Formula, Symmetry, System, Method, Remark, Surface formation energy [J/m2]
Cu₇Ni₂, "P3̄1m, No. 162", "(101̄0)-oriented surface, 15.0-Å-thick slab", HSE06, doubtful: it includes the strain energy of another functional's geometry, 1.76
RhAu3Cu4, C2/m, "(100) surface, 10.0 Å film", N12, doubtful: it includes the strain energy of another functional's geometry, 1.47
MoNb₄, "I4/m, No. 87", "(110)-oriented surface, 20.6-Å-thick slab", LDA, doubtful: it includes the strain energy of another functional's geometry, 2.90
CsCl-type LuCd, Pm-3m, "(110) surface, 7.7 Å film", rev-vdW-DF2, doubtful: it includes the strain energy of another functional's geometry, 1.18
Rh₄Mo, "I4/m, No. 87", "(110)-oriented surface, 12.8-Å-thick slab", HSE12, doubtful: it includes the strain energy of another functional's geometry, 2.64
Co₆TaTi₅, "Cmmm, No. 65", "(010)-oriented surface, 18.8-Å-thick slab", EAM (force field), -, 1.62
TaRb₃Se₂Po₂, "Fmm2, No. 42", "(110)-oriented surface, 12.7-Å-thick slab", PBEsol, -, 0.16
CoNi2Al2, I4/mmm, "(001) surface, 21.5 Å film", mBEEF, doubtful: it includes the strain energy of another functional's geometry, 2.23
CoMo₅Nb₆, "Immm, No. 71", "(001)-oriented surface, 6.7-Å-thick slab", PET-OMat-S (machine-learned potential), -, 2.63
Ba2HgSb2, Cmc21, "(100) surface, 7.3 Å film", HSEsol, doubtful: it includes the strain energy of another functional's geometry, 0.60
Ca₄O₃F₂, "C2/m, No. 12", "(001)-oriented surface, 14.3-Å-thick slab", r²SCAN+D4, -, 0.49
WNb₂Si₂, "P4/mbm, No. 127", "(100)-oriented surface, 6.6-Å-thick slab", MS-PBEl, doubtful: it includes the strain energy of another functional's geometry, 2.46
FeCo3Ni4, R3m, "(11-20) surface, 3.7 Å film", PET-OMat-S (machine-learned potential), -, 2.41
Ir2Si, Pnma, "(100) surface, 10.5 Å film", HSE06, doubtful: it includes the strain energy of another functional's geometry, 2.75
AlTlPo₂, "I4/mcm, No. 140", "(101)-oriented surface, 8.1-Å-thick slab", LDA, -, 0.51
Ni₂La₃Ge₂, "Immm, No. 71", "(010)-oriented surface, 8.6-Å-thick slab", r²SCAN+rVV10, -, 1.30
Al₄PdSi, "I4₁/amd, No. 141", "(110)-oriented surface, 8.4-Å-thick slab", HSE06, doubtful: it includes the strain energy of another functional's geometry, 1.14
In₃AsSSe₂, "Pmn2₁, No. 31", "(100)-oriented surface, 6.2-Å-thick slab", HSE06, -, 0.41
Fe₂CrV, "F4̄3m, No. 216", "(110)-oriented surface, 8.0-Å-thick slab", AM05, doubtful: it includes the strain energy of another functional's geometry, 3.25
BaMgBiH, P4/nmm, "(101) surface, 8.4 Å film", MS-B86bl, doubtful: it includes the strain energy of another functional's geometry, 0.48
Ta4Al2CN, P-3m1, "(11-20) surface, 6.0 Å film", HISS, doubtful: it includes the strain energy of another functional's geometry, 2.83
Bi₃Sn₂Au₄, "C2/m, No. 12", "(100)-oriented surface, 11.8-Å-thick slab", HSE06, doubtful: it includes the strain energy of another functional's geometry, 0.26
Au₃Ca₂Sr, "P4/mmm, No. 123", "(101)-oriented surface, 3.4-Å-thick slab", r2SCAN, -, 0.84
ScYAs, "P4/nmm, No. 129", "(100)-oriented surface, 8.1-Å-thick slab", r2SCAN, -, 1.26